Calculations on BeSiS3 (space group C2221, orthorhombic) with r2SCAN yield a ρ_calc of 2.43 g cm⁻³, an energy relative to competing phases of 54 meV per atom and a cohesive energy of 4.36 eV per atom.
With r2SCAN, we obtain for K2Sn2Se3 (space group I213) a ρ_calc of 3.60 g cm⁻³, an energy relative to competing phases of 59 meV per atom and a cohesive energy of 3.13 eV per atom.
Calculations on Li2LaScCd2Sb4 (space group P-3m1, trigonal) with PBEsol yield a ρ_calc of 5.86 g cm⁻³ and a density of states at the Fermi energy of 0.04 per eV per atom.
With r2SCAN+rVV10, we obtain for BeGe4Te5 (space group P3m1) a formation energy from the elements of -0.09 eV per atom.
Calculations on Ti2NbO (space group Cmmm, orthorhombic) (spin-orbit: if heavy) with isotropic Eliashberg theory in r2SCAN yield a superconducting T_c within the isotropic approximation to Eliashberg theory of 0.0 K.
With HSE06, we obtain for CaScTa2O3N3 (space group R3, rhombohedral) a volume per atom of 12.0 Å³ per atom.
Calculations on L12 ZrPt3 (space group Pm-3m) with r2SCAN+rVV10 yield a G-modulus of 116 GPa and a Young's modulus of elasticity of 301 GPa.
Calculations on Cu2ZnTiS4 (space group P-42m, tetragonal) with HSEsol yield a theoretical energy gap of 2.11 eV.
Calculations on Li8Sb(01-13) surface (space group P-3m1, trigonal) with r2SCAN yield a surface formation energy of 0.56 J/m2.
Calculations on Ba4Al6WO16 (space group I-4m2, tetragonal) (temperature: 300) with Boltzmann equation in the hybrid HSE06 yield a HSE06-BTE average phonon linewidth normalized by frequency at 300 K of 12.60 %.
With r2SCAN, we obtain for SrAc2O4 (space group I-42d, tetragonal) a G-modulus of 31 GPa and a Young's modulus of elasticity of 85 GPa.
With r2SCAN+U, we obtain for Lu3BiMo2O12(1 1 0) surface (space group P2/c, monoclinic) (remark: perhaps lowered by a distortion) a surface formation energy of 0.86 J/m2.
Calculations on Ba7Cd2In2O7 (space group I4/mmm, tetragonal) with a learned potential, harmonic, on a structure that the potential relaxed and DFT didn't yield a MLIP-predicted lowest ω_opt(Γ) (< 0 if imaginary) of -60 cm^-1, a MLIP highest zone-center phonon frequency without the non-analytical correction of 407 cm^-1, a lowest vibrational wavenumber among modes that double the unit cell (machine-learned force field, negative when imaginary) of -65 cm^-1, a wavenumber of the largest imaginary mode from a machine-learned force field (written as negative, 0 if absent) of -65 cm^-1 and a maximum phonon frequency (machine-learning potential) of 415 cm^-1.
Calculations on WO2 (tungsten(IV) oxide) (space group Fm-3m, cubic) with r2SCAN+U yield a magnetic moment per atom of 0.67 μB/atom.
Calculations on Ti4Sb2O (space group I4/mmm, tetragonal) with r2SCAN yield a formation energy from the elements of -1.12 eV per atom.
Calculations on spinel CdAl2O4 (space group Fd-3m) (start: r²SCAN, carriers: electrons) with G0W0@r2SCAN, with spin-orbit coupling where it matters, at 300 K yield an n-type DOS effective mass m_d* at the G₀W₀ level of 0.33 m0.